Simulation summary

## tetragonal Lu-Rh-Ni compound Lu3RhNi2 (No. 123)
hybrid DFT (HSE06) results
enthalpy of formation: -0.66 eV/atom

## Sr2ZnTe2F2 (P-4m2), +2.4% biaxial strain in the (100) plane
DFT (PBEsol) results
E_strain: 8.085 meV/atom
mean in-plane stress σ∥ (positive = tensile): 2.243 GPa

## triclinic Ca4AsP11 (No. 1), +2% biaxial strain in the (100) plane, other dimensions held
DFT (PBEsol) results
remark: doubtful
static relative permittivity: 22.9

## rhombohedral H3OI (No. 160)
HSE06+D3 results
atomic volume: 17.4 Å^3/atom